Computed values

## thenardite-type silver(I) sulfate(010) surface, 11.3-Å-thick slab
r2SCAN results
mean nearest-neighbour (NN) spacing: 1.731 Å
distance between the top and bottom atomic planes of the slab: 10.02 Å
minimum distance between any two atoms: 1.473 Å

## CoCu$_{2}$(110) surface [Fm$\bar{3}$m, no. 225], 7.8-Å-thick slab
PBE results
mean nearest-neighbour (NN) spacing: 2.399 Å
distance between the top and bottom atomic planes of the slab: 6.266 Å
minimum distance between any two atoms: 2.396 Å

## dimagnesium plumbide(10$\bar{1}$0) surface [P$\bar{3}$m1, no. 164], 14.7-Å-thick slab
r2SCAN results
mean nearest-neighbour (NN) spacing: 3.086 Å
distance between the top and bottom atomic planes of the slab: 12.76 Å
minimum distance between any two atoms: 3.046 Å

## chalcopyrite silver aluminum diselenide(110) surface [I$\bar{4}$2d, no. 122], 4.2-Å-thick slab
PBEsol results
mean nearest-neighbour (NN) spacing: 2.398 Å
distance between the top and bottom atomic planes of the slab: 3.267 Å
minimum distance between any two atoms: 2.358 Å

## sodium tantalum oxide [R3c, no. 161]
LDA results
remark: doubtful
mean nearest-neighbour (NN) spacing: 2.021 Å

## AlCu(10$\bar{1}$0) surface [R$\bar{3}$m, no. 166], 4.8-Å-thick slab
PBEsol results
mean nearest-neighbour (NN) spacing: 2.461 Å
distance between the top and bottom atomic planes of the slab: 3.987 Å
minimum distance between any two atoms: 2.446 Å

## ZrTa5C6 [C2/m], (100) surface, 9.6 Å film
PBE results
mean nearest-neighbour (NN) spacing: 2.182 Å
distance between the top and bottom atomic planes of the slab: 8.042 Å
minimum distance between any two atoms: 2.111 Å

## NbSSe [P$\bar{3}$m1, no. 164], isolated sheet, 2-layer slab
PBE+D3(BJ) results
mean nearest-neighbour (NN) spacing: 2.507 Å
distance between the outermost atomic planes: 9.253 Å
average interlayer spacing: 5.934 Å

## CGe$_{2}$Si$_{3}$(100) surface [I$\bar{4}$m2, no. 119], 7.2-Å-thick slab
PBEsol results
mean nearest-neighbour (NN) spacing: 2.141 Å
distance between the top and bottom atomic planes of the slab: 6.340 Å
minimum distance between any two atoms: 1.848 Å

## NbW(010) surface [Cmmm, no. 65], 20.5-Å-thick slab
PBE results
mean nearest-neighbour (NN) spacing: 2.769 Å
distance between the top and bottom atomic planes of the slab: 18.29 Å
minimum distance between any two atoms: 2.681 Å

## ordered HgS$_{0.5}$Te$_{0.5}$(11$\bar{2}$0) surface [R3m, no. 160], 8.7-Å-thick slab
LDA results
mean nearest-neighbour (NN) spacing: 2.540 Å
distance between the top and bottom atomic planes of the slab: 7.444 Å
minimum distance between any two atoms: 2.470 Å

## B20 cobalt monosilicide(001) surface [P2$_{1}$3, no. 198], 13.3-Å-thick slab
PBE results
mean nearest-neighbour (NN) spacing: 2.319 Å
distance between the top and bottom atomic planes of the slab: 11.83 Å
minimum distance between any two atoms: 2.293 Å